| Formula | System | Method | Remark | Result |
|---|---|---|---|---|
| a-HfO₂ with OH coverage of 6.7 nm⁻² | surface O atom (bonded to 3 Hf, and to B of the adsorbate; 3.6 Å below the adsorbate-free surface's top heavy atom) beside intact adsorbed BH3, 0.84 nm⁻² coverage | r2SCAN+rVV10 | one small patch, and a learned potential made the glass | minimum O–Hf bond length 2.11 Å; longest O–Hf bond length 2.38 Å; substrate–adsorbate bond distance d(O–B) 1.51 Å |
| low-cristobalite SiO₂(101) (single-silanol coverage: 4.9 nm⁻²) | band of the antisymmetric deformation of CH3 bonded to C (4 modes per cell) at the reacting site after the step O-H* + Ru(EtCp)(dmpd) → O-Ru(dmpd)* + EtCpH (dmpd = 2,4-dimethylpentadienyl), lateral cell size 1.6 nm² | rev-vdW-DF2 | not checked against measurements; the product may have lower forms | IR intensity per cell with the field normal to the surface 9.0 km/mol |